First-principles data

Formula, Case, Theory, Remark, Result
"N2O adsorbed on Si(111), with one Cl on each top Si atom", "coverage 0.87 per nm², intact", HSE06-D3//r²SCAN+rVV10, not checked against measurements, E_ads (negative for stable adsorption) -0.13 eV
SiH4 adsorbed on Si-terminated MnP-type RhSi(011) (axes b < a < c) precovered with 4.4 PF3 per nm², in-plane cell area 1.58 nm², rev-vdW-DF2, this method missed its lab check on clean surfaces; an adsorbed state may be short-lived; it may split as it lands, adsorption energy (negative values indicate binding) -0.25 eV
NO adsorbate on Rh(111) precovered with ethylcyclopentadienyl at an areal density of 1.9 nm⁻², in-plane cell area 1.57 nm², optB88-vdW//rev-vdW-DF2, the same calculation in rev-vdW-DF2 missed its lab check on clean surfaces, adsorption energy (negative values indicate binding) -2.76 eV
RuCp2 adsorbed on α-cristobalite SiO2(101) with 4.9 NH2 per nm², "molecular adsorption, coverage 0.61 nm⁻²", RPBE-D3//r²SCAN+rVV10, "not checked against measurements; the surface is metastable, as it has a lower form", E_ads (negative for stable adsorption) -0.78 eV
"CH₃ on CoSi(100) (Co/Si termination) precovered by N,N′-diisopropylacetamidinate at 1.3 per nm²", "1.56 nm² cell, iPr-amd: N,N'-diisopropylacetamidinate", rev-vdW-DF2, this method missed its lab check on clean surfaces, adsorption energy (negative values indicate binding) -2.17 eV
Si₂H₆* on Si-terminated NiSi₂(111) precovered with 15.6 Si*/nm², in-plane cell area 1.15 nm², rev-vdW-DF2, this method missed its lab check on clean surfaces, adsorption energy (negative values indicate binding) -0.32 eV; change in adsorption energy relative to the clean surface (positive = weaker binding) 0.04 eV
WO₂ on Si-terminated tetragonal WSi₂(112) at an initial Si adatom coverage of 16.9 × 10¹⁴ cm⁻², in-plane cell area 1.24 nm², r²SCAN+rVV10//rev-vdW-DF2, the same calculation in rev-vdW-DF2 missed its lab check on clean surfaces; the surface itself rearranges; an adsorbed state may be short-lived; the layer has a lower arrangement that the search missed, adsorption energy (negative values indicate binding) -5.50 eV
"SiH₃CH₃ adsorbate on delta-Ni₂Si(100) indexed with b < a < c, Ni termination, precovered with CO at 5.7 nm⁻²", in-plane cell area 1.05 nm², RPBE//rev-vdW-DF2, "the same calculation in rev-vdW-DF2 missed its lab check on clean surfaces; the layer rearranges into a higher form than its reference, and a lower one may exist", adsorption energy (negative values indicate binding) -0.47 eV